Calculated properties

(101̄7) PrKTe₂ surface in R3̄m, rhombohedral / r2SCAN+rVV10 / E_surf: 0.44 J/m^2
(411) Au₅Cu₄ surface in I4/mmm, tetragonal / DFT-r2SCAN / E_surf: 1.15 J/m^2
(010) IrIn₇Se₂₀ surface in P1, triclinic / r2SCAN+rVV10 / E_surf: 0.17 J/m^2
Ba8Sr8PbTi15O48 in Imm2, (001) surface, another cut / DFT-r2SCAN (remark: may be polar) / E_surf: 1.30 J/m^2